Mo (molybdenum) [Im3̄m], free-standing 0.67 nm thick (110) film, 3 atomic planes, ordered array of 7.1 N adatoms per nm² on the upper surface, at 300 K, current flow in the [11̄1̄] direction, resolved by projecting onto atom-centered spheres | DFT (r2SCAN) | G_ads/G_total (ballistic, adsorbed N) 2.1 % | G_layer/G_total (ballistic, layer 1 from the top) 31.8 % | G_layer/G_total (ballistic, layer 2 from the top) 22.8 % | G_layer/G_total (ballistic, layer 3 from the top) 43.3 %